Simulation summary

| formula | case | functional | remark | result |
|---|---|---|---|---|
| amorphous mixed oxide of indium, gallium and zinc in the atomic proportions 1:1:2 | Ga atom (with a share of the trapped electrons; neighbours O at 1.83, 1.85 and 1.87 Å; nearest metal Ga at 2.56 Å; 1.56 Å from the defect) at an O vacancy (charge 0; the missing O was bonded to 1 In and 2 Ga; nearest metals Ga at 1.5 Å, Ga at 1.6 Å, In at 2.3 Å, Zn at 3.1 Å and Ga at 3.4 Å) | r²SCAN ΔSCF | not checked against measurements; a learned potential made the glass | core-electron binding energy shift ΔCEBE of Ga 2p from the Ga mean in the defect-free film -0.36 eV |
| C interstitial at the coincidence-site-lattice interface between Al3Sc(111) and Ta-terminated TaN(0001) with the WC structure | interfacial solute density of one atom per 0.87 nm², 1:4 surface cells in coincidence at 0°, TaN side strained by -1.6% and -1.6% | PBEsol | the same calculation in r2SCAN missed its lab check; an idealized interface, with no sites tried inside the TaN; a lower, rearranged form isn't counted; the conductor would break within itself first | solute-induced change in the work of separation per solute atom in the Rice-Wang model, solute on the Al3Sc side after fracture (negative = embrittling) 0.09 eV |
| antipolar orthorhombic Pbca Hf0.5Zr0.5O2 with a calcium cation fraction of 3.12% and a compensating oxygen-vacancy concentration of 1.56% of O sites | in-plane lattice fixed to the polar phase's (001) plane at -2% biaxial strain, most stable orientation of this phase, one Zr16Hf15CaO63 special quasirandom structure | r²SCAN+rVV10 | - | mean net Bader charge of Ca 1.58 e; mean net Bader charge of Hf 2.72 e; mean net Bader charge of Zr 2.69 e; mean net Bader charge of O -1.36 e |
| the Σ7 (321)[-111] symmetric tilt grain boundary in rock-salt TiC | - | PBEsol | not checked against measurements | W_sep 4.21 J/m2 |
| a free-standing (001) film of 4 cation layers cut from polar orthorhombic (Pca21) ZrO2 | polar axis c, 1×2 cell, with 1 × (O²⁻ added on the positive face and O²⁻ taken off on the negative face) per 53 Å² cell | r²SCAN+rVV10 | not checked against measurements; it may have no barrier to the lower form; only metastable | diagonal component of the surface stress tensor along the 5.06 Å cell edge (tension positive) 0.44 N/m; tension-positive surface stress at right angles to the cell's 5.06 Å side -0.65 N/m; shear surface stress along the 5.06 Å cell edge (absolute value) 0.26 N/m |
| amorphous Si3N4 with 4.3 NH2 and 4.3 NH per nm² | reaction N-H* + Mo(NtBu)2(NMe2)2 → N-Mo(NtBu)(NHtBu)(NMe2)2* (Mo(NtBu)2(NMe2)2 = bis(tert-butylimido)bis(dimethylamido)molybdenum), 2.33 nm² cell | rev-vdW-DF2//r²SCAN+rVV10 | not checked against measurements; its edge-sharing tetrahedra may be unusually reactive; one patch of a glass that a learned potential made; the slab has a lower form | reaction energy from the separated reactants to the adsorbed products -0.49 eV |
| SiH2OH* → SiH2* + OH* on Si-terminated tetragonal MoSi2(112) | - | rev-vdW-DF2 | not checked against measurements | reaction energy for separately adsorbed reactants and products -0.33 eV |
| the gas-phase dissociation TeI⁺ → Te + I⁺ | - | ωB97M-V//ωB97X-D3(BJ) | not checked against measurements | reaction energy for dissociation at 0 K 3.54 eV |